Simulation summary

According to DFT-r2SCAN, a (11-20) slab of MgHg$_2$S$_3$ (P3m1, no. 156) (8.2 Å thin film) has a specific surface energy of 0.35 J/m2.
According to DFT-PBE, FeTeS (Pmn2$_1$, no. 31) has a min. optical phonon freq. at Γ (imag. as negative) of 120.5 cm⁻¹.
According to PBE0@PBE, a neutral Te-on-Se antisite (site 1 of 3) in Sb4SSe3Te2 (P1) (30-atom cell) (remark: doubtful) has a computed widest gap in the density of states around E$_F$ of 0.873 eV and a computed gap between the highest occupied and lowest unoccupied levels of 0.873 eV.
At the PBE+rVV10L level, a nanosheet of WSeTe (P6$_3$mc, no. 186) (3-layer) (remark: doubtful) shows an ionisation energy of 5.34 eV.